Computed values

With r2SCAN+D3(BJ), we obtain for a neutral sulfur-on-bromine antisite defect (S_{Br}) in AlSBr in #12 (calculated in a cell of 36 atoms) (remark: doubtful) a total magnetic moment per cell of 1 μB.
Calculations on the (10-10) facet of intermetallic BaIrRh2In4 in #166 (film 6.5 angstroms in thickness) with DFT (PBEsol) yield a workfunction of 3.72 eV.
Calculations on intermetallic TiAl3Co2Cu4 in #38 with r2SCAN meta-GGA yield an electronic DOS in a window of about ±0.4 eV centered on the Fermi energy of 0.310 states/eV per atom, a spin polarisation in the vicinity of the Fermi level of 15.83 %, a largest single-site spin moment (m_max) of 0.956 μB and a Ti2CoCu2–Al2CoCu2 mixing energy (I4/mmm endmembers as reference) of -53.52 meV per atom.
Calculations on Ge3SnPb4 in #8 with SevenNet-l3i5 (machine-learned potential) (remark: doubtful: it relaxed to a cell whose proportions differ from the given one's by over 8%) yield an E_f of 0.18 eV/atom.
With DFT (PBEsol), we obtain for a neutral actinium-on-potassium antisite defect (Ac_{K}) in AcKSeTe in #160 (calculated in a cell of 28 atoms) (remark: doubtful) a total magnetic moment per cell of 0.191 μB and a largest single-site spin moment (m_max) of 0.018 μB.
Calculations on sulfur-site antimony (Sb_{S}) (next to 2 In and 1 Sc) in scandium indium sulfide ScInS3 in #9 (1-in-18 replacement) with HSE06+D3(BJ) yield a substitutional energy of 2.78 eV.
With DFT (PBEsol), we obtain for a neutral nitrogen vacancy defect (Vac_{N}) in TiHf4CN4 in #87 (30 atoms per supercell, pure elements as reference) an E_f of 3.38 eV.
Calculations on the (001) facet of cobalt gallium selenide Co4GaSe8 in #216 (film 5.0 angstroms in thickness) with DFT (PBEsol) yield a surface energy σ of 0.32 J/m2.
With HSE06 hybrid DFT, we obtain for the rubidium lithium cadmium telluride RbLiCdTe2 in #119 a calculated band gap of 2.26 eV.
Calculations on a neutral calcium vacancy defect (Vac_{Ca}) in a sheet of CaO4Cl2 (calculated in a cell of 28 atoms) with optB88-vdW yield a workfunction of 4.95 eV.
Calculations on Pt2Se3Te in #6 with HSE06+D3(BJ) yield a calculated band gap of 0.00 eV.
Calculations on the (110) facet of intermetallic Zr2MnRh in #123 (film 4.5 angstroms in thickness) with DFT (PBEsol) (remark: doubtful: a missing or small moment may come from starting with too little spin, or none) yield a surface energy σ of 1.99 J/m2.
With N12, we obtain for the (001) facet of intermetallic Co2Pt in #141 (film 11.0 angstroms in thickness) (remark: doubtful: it includes the strain energy of another functional's geometry) a surface energy σ of 2.17 J/m2.
With PET-OMAD-S (machine-learned potential), we obtain for intermetallic PtCuAl4 in #12 (remark: without LO-TO splitting) a highest-frequency Γ mode without LO–TO splitting of 312 cm-1.
With r2SCAN meta-GGA, we obtain for a neutral tin-on-radium antisite defect (Sn_{Ra}) in intermetallic Ra2Sn in #225 (calculated in a cell of 24 atoms) a mean outward NN displacement Δr around the defect of -0.065 angstrom and a maximum change in position of a host atom of 0.142 angstrom.
With PET-MAD-S 1.6 (machine-learned potential), we obtain for Ca4PoTe3 in #221 a cell volume per atom of 33.1 A^3/atom.
Calculations on Rh substituting for Mn in Heusler MnCo2Si in Fm-3m (1 in 8) with r2SCAN meta-GGA yield an a-axis lattice constant of 5.603 angstrom, an average distance from the impurity site to the 8 nearest atoms of 2.454 angstrom and a volumetric strain based on volume per atom of 1.004 %.
Calculations on the scandium lithium selenide ScLiSe2 in #113 with PET-OMat-S (machine-learned potential) yield a cell volume per atom of 21.3 A^3/atom.
Calculations on SnZnCu2Se3Te in #8 with r2SCAN meta-GGA yield a cell volume per atom of 24.4 A^3/atom.
Calculations on an ultrathin sheet of indium zirconium selenide In2ZrSe3 in #11 (1 monolayer) with HSE06 hybrid DFT yield a calculated band gap of 0.60 eV.
Calculations on the rubidium lithium titanium chloride Rb2LiTiCl6 in #164 with HSE12s yield a lowest ω_opt(Γ) (< 0 if imaginary) of -417.3 cm-1.
With GW (G0W0 from r2SCAN), we obtain for sulfur-site tellurium (Te_{S}) (site 2 of 2) in Ag2B2S3Se in #5 (1-in-12 replacement) a calculated largest energy gap near the Fermi level of 2.404 eV and a calculated HOMO-LUMO gap of 2.404 eV.
Calculations on a neutral carbon vacancy defect (Va_{C}) (site 7 of 8) in hafnium tantalum vanadium carbide HfTa3V4C8 in #6 (32 atoms per supercell, pure elements as reference) with DFT (PBEsol) yield an E_f of 0.19 eV.
Calculations on Lu substituting for Ba in BaCdP2O7 in P-1 (1 in 4) with r2SCAN meta-GGA yield an a-axis lattice constant of 5.786 angstrom, a lattice parameter b of 7.008 angstrom, a lattice constant c of 7.461 angstrom, an average distance from the impurity site to the 10 nearest atoms of 2.651 angstrom and a volumetric strain based on volume per atom of -1.277 %.
With DFT-LDA, we obtain for the (100) facet of AlCu2BS4 in #82 (film 5.1 angstroms in thickness) (remark: doubtful: the cells may differ in a second way, such as a distortion that only some of them made, so their differences needn't come from the stated change) a calculated band gap of 1.52 eV.
Calculations on cryolite-type ScNa3F6 with PBE0-1/3 yield a calculated largest energy gap near the Fermi level of 10.98 eV and a calculated HOMO-LUMO gap of 10.98 eV.
Calculations on sulfur-site oxygen (O_{S}) (4-fold site) in tin zinc sulfide SnZnS2 in #186 (6.25% O-doped) with HSE06 hybrid DFT yield a calculated largest energy gap near the Fermi level of 1.125 eV and a calculated HOMO-LUMO gap of 1.125 eV.
Calculations on CsO3Cl in #160 with r2SCAN meta-GGA yield an E_f of -0.85 eV/atom. As measured, CsO3Cl (R3m) has a formation enthalpy of -407 kJ/mol, or -0.844 eV/atom (hexagonal).
With MGGAC, we obtain for the (100) facet of indium aluminum nitride InAl4N5 in #82 (film 7.1 angstroms in thickness) an ionization potential of 6.14 eV.
With r2SCAN meta-GGA, we obtain for the barium strontium arsenide Ba3SrAs in #166 an a-axis lattice constant of 9.264 angstrom and a lattice constant c of 11.30 angstrom.
With SevenNet-0 (machine-learned potential), we obtain for the calcium gold gallium germanide CaAu5GaGe in #44 a frequency of the highest optical mode at Γ in the computed cell of 191.8 cm-1.
With GAM, we obtain for the hafnium cobalt germanide HfCoGe2 in #129 (remark: doubtful: it includes the strain energy of another functional's geometry) an E_f of -0.38 eV/atom.